| compound | space group | case | method | remark | result |
|---|---|---|---|---|---|
| HfO4V | Cmmm | - | DFT (PBEsol) | doubtful | mean density of states in a window of roughly ±0.4 eV centred on EF 0.444 states/eV per atom; spin polarization near EF 98.05 % |
| HfSi4Ti | C2/m | - | DFT (PBEsol) | - | mean density of states in a window of roughly ±0.4 eV centred on EF 0.270 states/eV per atom |
| SnSi2Ge3 | P3m1 | Bi substituting for Ge (site 1 of 3), 1 in 12 | DFT-LDA | - | mean density of states in a window of roughly ±0.4 eV centred on EF 0.152 states/eV per atom |
| Al4CoNiPt2 | Amm2 | biaxially strained by +1.5% in the ordered crystal's own (001) plane | DFT (PBE) | - | mean density of states in a window of roughly ±0.4 eV centred on EF 0.492 states/eV per atom |
| GeHf2SiV2 | P4mm | neutral germanium on the silicon site (Ge_{Si}), 24-atom host supercell | r2SCAN+SOC | - | mean density of states in a window of roughly ±0.4 eV centred on EF 0.421 states/eV per atom |
| Al5Cu3Ni2 | Cm | cobalt substituting for nickel (Co_{Ni}) (12-fold site), 25% Co-doped | PBE+rVV10L | - | mean density of states in a window of roughly ±0.4 eV centred on EF 0.327 states/eV per atom |
| AsRe2S7Sn2 | Cm | middle impurity pair | PBE+D3(BJ) | - | mean density of states in a window of roughly ±0.4 eV centred on EF 0.284 states/eV per atom; binding energy Eb of the defect pair (negative for attraction) 0.165 eV |
| Nb3Co8 | C2/m | - | DFT (PBEsol) | - | mean density of states in a window of roughly ±0.4 eV centred on EF 1.202 states/eV per atom; spin polarization near EF -39.46 %; largest local magnetic moment (spin contribution) 0.882 Bohr magnetons |
| FeNiPt | P3m1 | - | DFT-LDA | - | mean density of states in a window of roughly ±0.4 eV centred on EF 0.990 states/eV per atom; spin polarization near EF -46.56 %; largest local magnetic moment (spin contribution) 2.728 Bohr magnetons |
| Ti2Ru3Al3 | P-4m2 | - | DFT (PBEsol) | - | mean density of states in a window of roughly ±0.4 eV centred on EF 0.609 states/eV per atom |
| PtSSe | P3m1 | nitrogen substituting for sulfur (N_{S}) (site 4 of 4), 25% N-doped | vdW-DF-cx | - | mean density of states in a window of roughly ±0.4 eV centred on EF 0.267 states/eV per atom |
| AsB4N3 | Pmm2 | germanium substituting for boron (Ge_{B}) (next to 4 N), 25% Ge-doped | DFT (PBE) | - | mean density of states in a window of roughly ±0.4 eV centred on EF 0.114 states/eV per atom |
| θ-NTa | P-6m2 | - | r2SCAN+D3(BJ)-ATM+SOC | - | mean density of states in a window of roughly ±0.4 eV centred on EF 0.033 states/eV per atom |
| Al4TaTi | Imma | neutral titanium-site vacancy (V_{Ti}), 24-atom host supercell | DFT (PBEsol) | - | mean density of states in a window of roughly ±0.4 eV centred on EF 0.427 states/eV per atom |
| CuInSnO4 | Imma | - | rSCAN | - | mean density of states in a window of roughly ±0.4 eV centred on EF 0.186 states/eV per atom; spin polarization near EF -64.75 %; largest local magnetic moment (spin contribution) 0.257 Bohr magnetons |
| double perovskite Ba2CoO6W | - | copper substituting for cobalt (Cu_{Co}), 1 of 4 replaced | DFT (PBEsol) | doubtful | mean density of states in a window of roughly ±0.4 eV centred on EF 0.337 states/eV per atom; spin polarization near EF -72.82 % |
| CaCu5-type Ni5Y | - | - | DFT (PBEsol) | - | mean density of states in a window of roughly ±0.4 eV centred on EF 1.211 states/eV per atom; spin polarization near EF -21.54 %; largest local magnetic moment (spin contribution) 0.300 Bohr magnetons |
| Se6Sn2Ti | - | iodine substituting for selenium (I_{Se}) (next to 3 Sn) in a sheet, 1 of 18 replaced | DFT (PBEsol) | - | mean density of states in a window of roughly ±0.4 eV centred on EF 0.220 states/eV per atom |
| MnPdGe | P-62m | - | DFT-LDA | doubtful | mean density of states in a window of roughly ±0.4 eV centred on EF 0.507 states/eV per atom |
| BiGaGe2Te5 | P3m1 | - | rev-vdW-DF2 | - | mean density of states in a window of roughly ±0.4 eV centred on EF 0.376 states/eV per atom |
| CNTiV | R3m | niobium substituting for titanium (Nb_{Ti}), 1 of 7 replaced | DFT (PBEsol) | - | mean density of states in a window of roughly ±0.4 eV centred on EF 0.427 states/eV per atom |
| C2SiTa | P3m1 | - | DFT (PBE) | - | mean density of states in a window of roughly ±0.4 eV centred on EF 0.356 states/eV per atom |
| AsPSiZn | R3m | bismuth substituting for zinc (Bi_{Zn}), 1 of 7 replaced | rev-vdW-DF2 | - | mean density of states in a window of roughly ±0.4 eV centred on EF 0.318 states/eV per atom |
| L21 Au2InLu | - | - | LDA (VWN)+SOC | - | mean density of states in a window of roughly ±0.4 eV centred on EF 0.378 states/eV per atom |